Computed values

ZrIrCu (Cmcm), at 15 GPa by HSE -> mean atomic volume 15.2 Å³ per atom
IrVGe (F-43m) by CAM-B3LYP -> mean atomic volume 16.2 Å³ per atom
In2BP3 (Imm2) by MACE-MPA-0+D3(BJ) (machine-learned potential) -> bulk modulus B 75 GPa
Ir6Hf3InMg2 (Immm) by BEEF-vdW -> formation energy per atom -0.77 eV per atom
InCdRh2 (P4/mmm) by AM05 (remark: without LO-TO splitting) -> highest-frequency Γ mode without LO–TO splitting 197 1/cm
BiCaN (Pmmn) by r²SCAN -> mean atomic volume 21.9 Å³ per atom
FePt2Ni (P4/mmm), +0.5% biaxial strain in the (001) plane by GGA-PBEsol -> lowest optical phonon frequency at Γ (imaginary shown as negative) 105.0 1/cm
IrTi2N (R-3m) by PET-OMat-S (machine-learned potential) (remark: without LO-TO splitting) -> highest-frequency Γ mode without LO–TO splitting 596 1/cm